Simulation summary

Formula & Space group & Case & Method & Result \\
\hline
germanium monoselenide (GeSe) & - & nanosheet, +0.8% biaxial strain in its plane & GGA-PBEsol & average nearest-neighbour interatomic distance 2.501 Å; separation of the outermost nuclei along the surface normal 2.626 Å; smallest first-neighbour distance of germanium 2.501 Å; first-shell Ge bond distance (max.) 2.671 Å \\
trigonal N3 Nb2 Ta1 & P$\bar{3}$m1 & at 10 GPa & GGA-PBE & mean density of states in a window of roughly ±0.2 eV centred on E$_{F}$ 0.438 states/eV per atom \\
hafnium diselenide (HfSe$_{2}$) & - & nanosheet & rVV10 & IP 5.71 eV \\
trigonal Ga2 Sn2 Te5 & P$\bar{3}$m1 & - & DFT-LDA & calculated band gap 0.00 eV \\